{"compound": "cubic calcium magnesium germanide (CaMgGe)", "space_group": "F-43m", "method": "DFT (r2SCAN)", "formation energy [eV/atom]": -0.6}
{"compound": "cubic cesium rubidium palladium chloride (CsRbPdCl6)", "space_group": "F-43m", "method": "DFT (r2SCAN)", "formation energy [eV/atom]": -1.4}
{"compound": "Al3GaSb2As2", "space_group": "Fmm2", "method": "DFT (PBE)", "formation energy [eV/atom]": -0.3}
{"compound": "cubic Sc-Ta-Ru compound ScTaRu2", "space_group": "Fm-3m", "method": "r²SCAN+SOC", "remark": "doubtful: it includes the strain energy of another functional's geometry", "formation energy [eV/atom]": -0.7}
{"compound": "CsNbF6", "space_group": "R-3", "method": "PET-MAD-S 1.6 (machine-learned potential)", "formation energy [eV/atom]": -3.4}
{"compound": "orthorhombic tantala", "space_group": "Pmmn", "experiment": "Ta2O5 (phase not stated): formation enthalpy = -2100 kJ/mol (298 K)", "method": "DFT (PBE)", "formation energy [eV/atom]": -2.9}
{"compound": "BiSbSe3", "space_group": "R3m", "system": "sheet, 1 layer", "method": "DFT (r2SCAN)", "remark": "doubtful: it includes the strain energy of another functional's geometry", "formation energy [eV/atom]": -0.3}
{"compound": "monoclinic cesium potassium lead oxide (Cs3KPb2O6)", "space_group": "Pm", "method": "DFT (LDA)", "remark": "doubtful: it includes the strain energy of another functional's geometry", "formation energy [eV/atom]": -1.5}
{"compound": "2H-WTe2", "space_group": "P63/mmc", "system": "sheet, 1 layer", "method": "rVV10", "remark": "doubtful: it includes the strain energy of another functional's geometry", "formation energy [eV/atom]": 0.2}
{"compound": "tetragonal tantalum nitride (Ta8N5)", "space_group": "P4/mmm", "method": "r²SCAN+rVV10", "remark": "doubtful: it includes the strain energy of another functional's geometry", "formation energy [eV/atom]": -1.0}
{"compound": "WC-type molybdenum monocarbide", "experiment": "formation enthalpy = -8.4 kJ/mol (simple hexagonal, 298 K)", "method": "DFT (PBEsol)", "remark": "doubtful: it includes the strain energy of another functional's geometry", "formation energy [eV/atom]": -0.3}
{"compound": "trigonal cesium tin lead bromide (Cs3SnPb2Br9)", "space_group": "P-3m1", "method": "DFT (r2SCAN)", "formation energy [eV/atom]": -1.6}